MACE-MPA-0+D3(BJ) (machine-learned potential) gives Ga2TeS [P63mc, No. 186] a G_VRH of 16.30 GPa, a Hill-averaged Young's modulus of 41.33 GPa, a second-order elastic constant C11 of 63.65 GPa, a second-order elastic constant C12 of 19.02 GPa, a second-order elastic constant C13 of 16.75 GPa and a second-order elastic constant C33 of 41.24 GPa.
PET-OMAD-S (machine-learned potential) predicts that AgLaMg2 [F-43m, No. 216] has a G_VRH of 8.41 GPa, a Hill-averaged Young's modulus of 23.68 GPa, a second-order elastic constant C11 of 50.14 GPa, a second-order elastic constant C12 of 38.68 GPa, a second-order elastic constant C44 of 10.88 GPa and a ν (Hill average) of 0.407.
PBEsol predicts that PbFCl-type LaSF has a G_VRH of 47.87 GPa, a Hill-averaged Young's modulus of 124.2 GPa, a second-order elastic constant C11 of 165.3 GPa, a second-order elastic constant C12 of 70.19 GPa and a second-order elastic constant C13 of 75.56 GPa.
PET-OMat-S (machine-learned potential) predicts that Ti2CSi [Pmn21, No. 31] has a G_VRH of 90.17 GPa, a Hill-averaged Young's modulus of 227.6 GPa, a ν (Hill average) of 0.262, a polycrystalline P-wave velocity of 7.804 km/s, a polycrystalline transverse sound velocity of 4.431 km/s and a Debye temperature derived from elastic moduli of 635.8 K.
rigid-ion Morse (force field) gives Li2GeO3 [Cc] a G_VRH of 31.18 GPa, a Hill-averaged Young's modulus of 80.79 GPa, a ν (Hill average) of 0.295, a polycrystalline P-wave velocity of 5.601 km/s, a polycrystalline transverse sound velocity of 3.018 km/s and a Debye temperature derived from elastic moduli of 452.8 K.
SevenNet-0 (machine-learned potential) predicts that ZnIrCo2 [P4/mmm, No. 123] has a G_VRH of 34.34 GPa, a Hill-averaged Young's modulus of 96.27 GPa, a second-order elastic constant C11 of 171.5 GPa, a second-order elastic constant C12 of 158.9 GPa, a second-order elastic constant C13 of 154.8 GPa and a second-order elastic constant C33 of 194.0 GPa.
PET-OMAD-S (machine-learned potential) predicts that AlGa4AsSb4 [R3m, No. 160] has a G_VRH of 27.49 GPa, a Hill-averaged Young's modulus of 69.91 GPa, a second-order elastic constant C11 of 92.21 GPa, a second-order elastic constant C12 of 32.41 GPa, a second-order elastic constant C13 of 27.03 GPa and a second-order elastic constant C33 of 102.0 GPa.
EAM (force field) gives Mo3TaW2 [P4mm, No. 99] a G_VRH of 120.9 GPa, a Hill-averaged Young's modulus of 315.9 GPa, a second-order elastic constant C11 of 431.5 GPa, a second-order elastic constant C12 of 191.3 GPa, a second-order elastic constant C13 of 193.0 GPa and a second-order elastic constant C33 of 432.5 GPa.